Simulation summary

formula  space group  system  method  remark  result  experimental value
rhombohedral WTiCSi  #160  -  r²SCAN  -  mean density of states in a window of roughly ±0.2 eV centred on E_F 0.692 states/eV per atom; mean Fermi velocity ⟨v_F⟩ 3.931 10⁵ m/s  -
tetragonal intermetallic TiVFe2  #123  uniaxial [001] strain of +1.2%  DFT-LDA  -  mean density of states in a window of roughly ±0.2 eV centred on E_F 1.065 states/eV per atom; mean Fermi velocity ⟨v_F⟩ 2.201 10⁵ m/s; spin polarization near E_F 41.06 %; largest single-site spin moment (m_max) 0.361 μ_B  -
Sc2ZrAs2Se2  Pmmm  +2% biaxial strain in the (001) plane, other dimensions held  DFT-LDA  -  mean density of states in a window of roughly ±0.2 eV centred on E_F 0.391 states/eV per atom; strain-induced change in total energy 12.52 meV per atom; average in-plane normal stress (+ tensile, − compressive) 4.616 GPa  -
cubic intermetallic LiPdAl2  #225  -  GGA-PBE  -  mean density of states in a window of roughly ±0.2 eV centred on E_F 0.225 states/eV per atom; mean Fermi velocity ⟨v_F⟩ 10.75 10⁵ m/s  -
tetragonal intermetallic RhCuAl4  #97  under uniaxial strain of +2% in the [001] direction, other dimensions fixed  GGA-PBE  doubtful: the k-mesh, or the interpolation on it, may be too coarse  mean density of states in a window of roughly ±0.2 eV centred on E_F 0.390 states/eV per atom  -
delta-hafnium nitride  -  -  r2SCAN+rVV10  -  mean density of states in a window of roughly ±0.2 eV centred on E_F 0.293 states/eV per atom; mean Fermi velocity ⟨v_F⟩ 11.26 10⁵ m/s; polycrystalline shear modulus in the Voigt-Reuss-Hill approximation 170.8 GPa; Young's modulus E in the Hill approximation 429.8 GPa; single-crystal elastic constant C11 644.3 GPa; single-crystal elastic constant C12 122.9 GPa  shear modulus 174 GPa (rock salt), Young's modulus 464 GPa (NaCl type), C11 679 GPa (rock salt), C12 119 GPa (rock salt)
Ru  Fm-3m  -  r²SCAN  -  mean density of states in a window of roughly ±0.2 eV centred on E_F 1.043 states/eV per atom; mean Fermi velocity ⟨v_F⟩ 7.067 10⁵ m/s  -
Pt2PdNiSi4  Pm  -  AM05  -  mean density of states in a window of roughly ±0.2 eV centred on E_F 0.264 states/eV per atom  -